Calculated properties

Formula, Symmetry, System, Theory, Remark, Result
clean TiN(100), -, "MoOF4 adsorbed on a full inhibitor layer of bis(dimethylamino)dimethylsilane (bound by SiMe2(NMe2)2 → SiC4H12N* + C2H6N*; 1.1 per nm²), less one molecule per cell,, in-plane cell area 1.78 nm²", optB88-vdW//r2SCAN+rVV10, not checked against measurements; its electronic state is in doubt, ΔE_ads for the molecularly adsorbed state (negative = stable) -4.95 eV
(111) twin boundary in MnP-type NiSi with interstitial nitrogen, -, solute coverage 2.63 atoms/nm², r2SCAN + Landauer transport, this method missed its lab check on pure metals' clean boundaries; the functionals differ widely on the added resistance; may not be converged, impurity-induced excess boundary resistance (resistance × area) -0.12 fΩ m²; RA 1.43 fΩ m²; mean electron reflectivity 46.7 %; Landauer conductance divided by cross-sectional area 0.3265 ×10¹⁵ S/m²
[Pd(NH₃)(OH)(H₂O)₂]⁺ in aqueous solution, -, "sq. planar, 2S + 1 = 1", B3LYP-D4/C-PCM with no outer waters, -, highest vibrational wavenumber in the harmonic approximation 3797 cm^-1
N-on-S substitutional defect in suspended monolayer 2H-MoS₂ subjected to 4% equibiaxial tension, -, -, hybrid DFT (HSE06), "a lower bound, as the guest's own compounds aren't counted; not checked against measurements", "ΔE_f, neutral charge state, Mo-rich, N supplied by N₂ gas 1.16 eV; ΔE_f, neutral charge state, S-rich, N supplied by N₂ gas 2.54 eV"
Hf₂In₅, "P4/mbm, #127", r2SCAN-optimized geometry, hybrid DFT (HSE06), -, "(ρ₀λ)_a, constant mean free path 45.9 ×10⁻¹⁶ Ω m²; ρλ along the c axis at constant λ 10.7 ×10⁻¹⁶ Ω m²; ρλ (constant λ, from direction-averaged σ) 21.9 ×10⁻¹⁶ Ω m²"
β-Si₃N₄(0001) covered with NH₂ (6.0 nm⁻²) and NH (6.0 nm⁻²), -, "band of the N-H stretch of weakly hydrogen-bonded NH bonded to two Si (2 modes per cell) at the reacting site before the step N-H* + Si(nPr)Cl3 → N-Si(nPr)Cl2* + HCl, 1.5 nm² per periodic cell", r2SCAN+rVV10, -, average length of the bonds undergoing the stretching vibration 1.021 Å; Cartesian interatomic force constant along the bond 38.1 eV/Å²; hydrogen-to-nitrogen distance in the hydrogen bond 2.24 Å
melt-quenched amorphous InGaZnO₄ (quench rate 270 K/ps), -, "O atom (bonded to 4 Zn; 3.45 Å from the defect) at an O vacancy holding two H (charge +2; as one H on metal and a hydroxyl; the missing O was bonded to 1 In, 1 Ga and 2 Zn; nearest metals Ga at 1.8 Å, Zn at 2.1 Å, In at 2.3 Å, Zn at 2.5 Å and Zn at 3.3 Å)", DFT (r2SCAN), such values missed their lab check; a learned potential made the glass, C_Q (e²qQ/h) of ¹⁷O 4.09 MHz; EFG tensor asymmetry 0.53
pristine Mo(110), -, "reaction Ru(tmm)(CO)3 → C7H5O3Ru* + H* (by C-H scission; Ru(tmm)(CO)3 = tricarbonyl(trimethylenemethane)ruthenium) at a full inhibitor layer of 3-hexyne (bound by hexyne → C6H9* + ½ H2; 3.3 per nm²), less one molecule per cell,, in-plane cell area 1.54 nm²", r2SCAN+rVV10, not checked against measurements; an unconfirmed saddle, "saddle-point energy relative to the isolated reactants -0.21 eV; E_TS − E_IS, with the adsorbed state as initial state (IS) 1.53 eV; shift of the transition-state energy by the inhibitor, inhibited less uninhibited surface, each at its best site 4.97 eV"
4H-silicon carbide, -, "Ni substitutional on Si, 4H, Si(h) site, charge state -1, 3 unpaired electrons", DFT (r2SCAN), -, off-centre shift of nickel relative to the lattice site 0.00 Å
a free-standing (001) film of 6 cation layers cut from tetragonal (P42/nmc) HfO2, -, "indexed on a 3.6 × 3.6 × 5.2 Å cell, at +1.5% biaxial strain, bare", r2SCAN+rVV10, not checked against measurements; it may have no barrier to the lower form; only metastable, "surface stress along the 5.12 Å cell edge (tensile positive) -2.79 N/m; in-plane surface stress normal to the 5.12 Å lattice vector (positive = tensile) -2.77 N/m; absolute off-diagonal component of the surface stress tensor, with one axis along the 5.12 Å cell edge 3.02 N/m"
transition state 1 in the aqueous-phase Ti–O scission of the TiO₂ model cluster TiF₃-OTi(OH)₃ by HF, -, "3 further explicit waters, etchant at 1 mol/L, a path on which the metal first binds the new group; at this point: Ti-F forms and 2 H transfers", ωB97M-V/SMD//B3LYP-D4, -, Wiberg bond order (WBO) of the titanium–oxygen bond to the leaving group 1; IAO atomic charge at the Ti centre 1.63 e; leaving O atom charge (IAO) -0.73 e; forming-bond Ti–F Wiberg index 0.06
"initially bare rutile TiO2(110), after replacing 0.9 O per nm² by 2 Br each", -, "reaction O(surface) + Br2(g) → 2 Br(surface) + 1/2 O2(g), 1.15 nm² cell", RPBE//r2SCAN+rVV10, "not checked against measurements; a rebuilt layer, which a real surface needn't reach; sensitive to the slab's thickness", mean ΔE_rxn from zero up to this coverage 0.91 eV
"AlN(0001) with a mixed 3:1 NH₂:NH₃ termination, one group on every top Al atom", -, "(1-ethyl-1,4-cyclohexadiene)(ethylbenzene)ruthenium adsorbed, in-plane cell area 1.00 nm²", transition-state theory on rev-vdW-DF2//r2SCAN+rVV10, not checked against measurements; crowded by its periodic images; the polar slab has an unscreened field, activation energy for molecular desorption from the Arrhenius equation at 250 °C 0.71 eV; log10 of the rate coefficient for molecular desorption in s⁻¹ at 150 °C 9.7; log10 of the rate coefficient for molecular desorption in s⁻¹ at 250 °C 11.4; log10 of the rate coefficient for molecular desorption in s⁻¹ at 350 °C 12.4
interstitial La in amorphous Si₃N₄, -, "q = +1 e, averaged over the simulation cells", DD-PBE0 on r2SCAN geometries, not checked against measurements; a learned potential made the glass; the guest binds to a flaw of the glass in some cells; a lower path may be missing; an electronic state is unsure, barrier to diffuse 10 Å from its lowest-energy site 6.98 eV
the aqueous reaction H3PO4 + [SiF3(OB(OH)3)]⁻ → SiF3(OP(O)(OH)2) + [B(OH)4]⁻, -, "undissociated molecules at 1 mol/L in pure water, no explicit solvent", ωB97M-V/C-PCM//B3LYP-D4, checked against only a few measurements, Gibbs free energy of reaction at 25 °C 62.0 kJ/mol
yttrium- and titanium-doped Pca2_1 ZrO₂ with the two dopants on 6.25% and 3.12% of the cation sites respectively and 1.56% of the O sites vacant for charge compensation, -, "unstressed, disorder represented by a single Zr₂₉Y₂TiO₆₃ quasirandom cell", DFT (LDA), "not checked against measurements; uncertain, as one strain is very soft", polycrystalline bulk modulus in the Hill approximation 222 GPa; shear modulus G (VRH) 99 GPa
reaction OH* → H* + O* on Mo/Si-terminated tetragonal MoSi2(110), -, -, RPBE//rev-vdW-DF2, -, activation energy (E_a) relative to the adsorbed reactant state 0.79 eV
"amorphous mixed oxide of indium, gallium and zinc in the atomic proportions 4:2:3", -, "O atom (bonded to 2 In and 2 Ga; 2.74 Å from the defect) at an O vacancy (charge +2; the missing O was bonded to 1 In, 2 Ga and 1 Zn; nearest metals In at 2.2 Å, Ga at 2.2 Å, Ga at 2.4 Å, Zn at 3.1 Å and Ga at 3.2 Å)", HSE06 on r2SCAN geometries, such values missed their lab check; a learned potential made the glass; the structure isn't a minimum in HSE06, C_Q (e²qQ/h) of ¹⁷O -2.16 MHz
reactant complex (RC) for HfI₄ + Si(OCH₃)(OSiH₃)₃ → Hf(CH₃O)I₃ + SiI(OSiH₃)₃ in the gas phase, -, singlet; second reactant: a molecular model of a methoxy group; surface modeled: silica, r2SCAN-D4//ωB97X-D3(BJ), not checked against measurements, enthalpy at 298 K with respect to the infinitely separated reactants -71.2 kJ/mol
In-substitutional Sb in freestanding ML InSe, -, -, hybrid DFT (HSE06), "such sites, shapes and spins missed their lab check", "μ_spin, net, at charge 0 0.0 Bohr magnetons; d_NN(Sb–Se), q = 0 2.60 Å; Sb Bader charge, charge state 0 0.58 e; μ_spin, net, at charge -1 1 Bohr magnetons; d_NN(Sb–Se), q = -1 2.62 Å; Sb Bader charge, charge state -1 0.28 e"
gas-phase dissociation MoCpH(CO)2⁻ → MoCpH(CO)⁻ + CO, -, -, ωB97M-V//ωB97X-D3(BJ), not checked against measurements; a ground state's spin is unsure, ΔE of dissociation at 0 K 2.41 eV
dissociative electron attachment to gas-phase SnFI yielding SnI⁻ + F, -, -, r2SCAN-D4//ωB97X-D3(BJ), not checked against measurements, thermochemical threshold E_th(0 K) 3.40 eV
the gas-phase dissociative electron attachment e⁻ + CH2=NH → HCNH + H⁻, -, parent molecule: methanimine, ωB97M-V//ωB97X-D3(BJ), not checked against measurements, thermochemical threshold E_th(0 K) 3.29 eV
amorphous indium-zinc oxide (1:1 In:Zn), -, "In atom (bonded to 5 O; 3.80 Å from the defect) at an O vacancy (charge 0; the missing O was bonded to 1 In and 3 Zn; nearest metals In at 1.5 Å, Zn at 1.7 Å, Zn at 2.4 Å, Zn at 2.4 Å and In at 3.4 Å)", DFT (r2SCAN), "such values missed their lab check, which had only other elements; a learned potential made the glass", ¹¹⁵In quadrupolar coupling constant C_Q -138 MHz; EFG tensor asymmetry 0.30
Al (aluminum), "Fm-3m, #225", interstitial H, DFT (r2SCAN), -, "ΔV_rel, 216-site supercell 4.5 Å3; d_min(defect–Al) 1.85 Å"
"Si(100)-(2×1), with one H on each dimer atom", -, "surface Si atom (bonded to 3 Si, and to O of the adsorbate; 2.6 Å below the adsorbate-free surface's top heavy atom; one of 3 alike) beside reacted RuO4 (split into O2Ru (on Si) and 2 × O (on Si)), coverage 0.85 per nm²", r2SCAN on r2SCAN+rVV10 geometries, other products may be lower, Si Bader charge (ground state) 0.68 e; Bader charge of Si with the core hole (hole charge included) -0.45 e; range (max − min) of Si 2p3/2 shifts over like atoms in the initial-state approximation 0.06 eV
phosphosilicate glass (PSG) with P:Si = 1:8 (Si₃₂P₄O₇₄ model), -, "reaction Si-O + NH3 → Si-NH2 + H-O of one molecule with one Si-O bond, lowest of all such bonds tested", r2SCAN+rVV10, this method missed its lab check on reaction energies; the glass is a bond-switching model, E(product) − E(empty glass) − E(free molecule) -0.31 eV
the gas-phase protolysis MoCl5 + HI → MoCl4I + HCl, -, -, PW6B95-D3(BJ)//ωB97X-D3(BJ), the same calculation in ωB97M-V missed its lab check on activation energies, "ΔH‡ (298 K, doublet path, vs. separated reactants) 13.8 kJ/mol"
isolated slab of 6 cation layers cut parallel to the (100) plane of β-Ga₂O₃ (space group C2/m), -, "hkl for a 12.2 × 3.0 × 5.8 Å cell, 2×1 in-plane cell, +1 NH₃ per face per 35 Å²", LDA on r2SCAN+rVV10 geometries, not checked against measurements; sensitive to the arrangement of H, magnitude of the vacuum-level step across the film 0.00 eV
[Ti(OH)₄(H₂O)₂](aq) + C₅H₉NO₄ ⇌ [Ti(C₅H₇NO₄)(OH)₂(H₂O)](aq) + 3 H₂O, -, "ligand, in any protonation state: L-glutamate", DLPNO-CCSD(T)/CBS//B3LYP-D4 plus ωB97M-V/SMD solvation with no outer waters, "not checked against measurements, and ωB97M-V/SMD's mean absolute error on binding constants is 8.1 log units", log K at 25 °C 10.8
"amorphous mixed oxide of indium, gallium and zinc in the atomic proportions 10:1:1", -, "O atom (neighbours Zn at 2.02 Å (which has 4 O), In at 2.15 Å (5 O), In at 2.17 Å (5 O), In at 2.22 Å (6 O); H at 2.26 Å; 2.26 Å from the defect) at interstitial H (charge -1; as H on metal; nearest metals In at 1.7 Å, In at 2.2 Å, Zn at 2.3 Å, Zn at 3.4 Å and In at 3.5 Å)", HSE06 on r2SCAN geometries, such values missed their lab check; a learned potential made the glass; usually not the lowest form at this charge; includes a lasting rearrangement of the glass, C_Q (e²qQ/h) of ¹⁷O -2.66 MHz; EFG tensor asymmetry 0.09
gaseous SiCpF3, -, name: (cyclopentadienyl)trifluorosilane, ωB97X-D3(BJ), -, zero-point energy E_ZP 2.561 eV